Simulation summary

1. LiInRuH6 (space group P312): SevenNet-0+D3(BJ) (machine-learned potential) volume 9.6 Å³/atom
2. Mg₃Cu₂In (space group No. 123): MACE-MPA-0 (machine-learned potential) volume 18.1 Å³/atom
3. SiGeS₂Se₂ (space group No. 4): BEEF-vdW volume 29.3 Å³/atom
4. LiVSe3 (space group Cm): DFT (r2SCAN) volume 25.8 Å³/atom